DFT results

hexagonal IrAl$_{3}$ (P6$_{3}$/mmc), Na$_{3}$As-type phase, stretched in the [10$\bar{1}$0] direction under uniaxial stress conditions by r2SCAN -> true stress σ at a tensile strain of 1% 1.29 GPa, true stress σ at a tensile strain of 2.5% 3.46 GPa, true stress σ at a tensile strain of 5% 5.89 GPa, true stress σ at a tensile strain of 7.5% 8.00 GPa, true stress σ at a tensile strain of 10% 10.4 GPa, true stress σ at a tensile strain of 12.5% 12.4 GPa